[DD-r²SCAN] diamond cubic Si (space group Fd-3m), Zn on Si's site next to interstitial Fe, net spin 4 μB at charge 0 and 3 μB at charge -1: mass-weighted displacement ΔQ between charge states 0 and -1 = 1.40 amu^½ Å, ΔR_max between charge states 0 and -1 = 0.15 Å
[DFT (r2SCAN)] 4H-SiC, silicon antisite on the carbon site, at a cubic (k) C lattice site, total spin moment 1 μB in the +1 charge state and 0 μB in the 0 charge state: mass-weighted displacement ΔQ between charge states +1 and 0 = 0.56 amu^½ Å, ΔR_max between charge states +1 and 0 = 0.04 Å
[DFT (r2SCAN)] wurtzite GaN (space group P63mc), Na on Ga's site, net spin 3 μB at charge +1 and 2 μB at charge 0 (remark: the spin is unsure): mass-weighted displacement ΔQ between charge states +1 and 0 = 1.14 amu^½ Å, ΔR_max between charge states +1 and 0 = 0.07 Å
[hybrid DFT (HSE06)] β-Ga2O3 (space group C2/m), interstitial carbon atom, net magnetization 1 μB (q = -1), 0 μB (q = -2): mass-weighted displacement ΔQ between charge states -1 and -2 = 2.00 amu^½ Å, ΔR_max between charge states -1 and -2 = 0.13 Å
[DD-r²SCAN] low quartz (SiO2), substitutional rhenium on the silicon site, net spin moment: 4 μB for charge -1, 3 μB for charge -2, metastable defect configuration for charge -1: mass-weighted displacement ΔQ between charge states -1 and -2 = 11.84 amu^½ Å, ΔR_max between charge states -1 and -2 = 1.53 Å
[DFT (r2SCAN)] β-Si3N4 (space group P63/m), substitutional rhenium on the silicon site, net magnetization 1 μB (q = -2), 0 μB (q = -3) (remark: one charge is never the lowest (negative U)): mass-weighted displacement ΔQ between charge states -2 and -3 = 2.17 amu^½ Å, ΔR_max between charge states -2 and -3 = 0.14 Å
[hybrid DFT (HSE06)] ordered Hf0.5Zr0.5O2 (space group Pc), substitutional magnesium on the hafnium site, net magnetization 0 μB (q = 0), 1 μB (q = -1) (remark: the same atoms are lower as another defect; one charge is never the lowest (negative U)): mass-weighted displacement ΔQ between charge states 0 and -1 = 5.66 amu^½ Å, ΔR_max between charge states 0 and -1 = 0.97 Å
[HISS] HfO2 (space group Pca21), missing oxygen atom, O site surrounded by 4 Hf atoms averaging 2.18 Å away, m_tot(q = 0) = 0 μB, m_tot(q = -1) = 1 μB: mass-weighted displacement ΔQ between charge states 0 and -1 = 2.68 amu^½ Å, ΔR_max between charge states 0 and -1 = 0.15 Å
[HISS] InGaZnO4 (space group P2/m), substitutional silicon on the gallium site complexed with a missing oxygen atom, ordered-cation cell, O site, neighbours 2 Ga + 2 Zn, d_avg = 1.99 Å, M = 1 μB (q = +2), M = 0 μB (q = +1), metastable at q = +2 (remark: one charge is never the lowest (negative U); the pair isn't bound at some charges): mass-weighted displacement ΔQ between charge states +2 and +1 = 5.26 amu^½ Å, ΔR_max between charge states +2 and +1 = 0.33 Å
[HISS] α-Al2O3, substitutional phosphorus on the oxygen site, net magnetization 0 μB (q = +5), 1 μB (q = +4) (remark: it has rearranged away from the named sites; an unsure charge correction): mass-weighted displacement ΔQ between charge states +5 and +4 = 1.54 amu^½ Å, ΔR_max between charge states +5 and +4 = 0.15 Å
[hybrid DFT (HSE06)] interstitial C near the interface of SiO2 on the polar faces of 4H-SiC, 2.2 Å into the amorphous SiO2 from interface 2, the C face, (000-1), of 4H-SiC against SiO2, bonded to 2 O + 1 Si at charge +2, bonded to 1 O + 2 Si at charge -2 (remark: one site in one model; includes a wider rearrangement of the stack; this method missed its lab check; includes rebonding): mass-weighted displacement ΔQ between charge states +2 and 0 = 12.8 amu^½ Å